First-principles data

RPBE//rev-vdW-DF2 predicts that N2 on Ir(111) + 2.5 Me-amd/nm² precoverage (1.61 nm² cell, Me-amd: N,N'-dimethylacetamidinate) (remark: the same calculation in rev-vdW-DF2 missed its lab check on clean surfaces) has an adsorption energy E_ads (negative = bound) of -0.13 eV.
rev-vdW-DF2 gives CH3* on Al3Ta(110) (Al-terminated) with 7.2 Br per nm² pre-adsorbed (surface cell area 1.4 nm²) (remark: this method missed its lab check on clean surfaces; the surface itself rearranges; the layer rearranges into a lower form than its reference; may include a further rebuilding of the surface) an adsorption energy E_ads (negative = bound) of -1.80 eV and a change in E_ads with respect to the pristine surface (positive = less strongly bound) of 0.33 eV.